diamond (C), substitutional mercury atom, charge 0, S = 1, approximately C2v symmetry
functional: r2SCAN on HSE06 geometries
net spin magnetization summed over all C sites: 1.73 electrons
net spin magnetization summed over all Hg sites: 0.27 electrons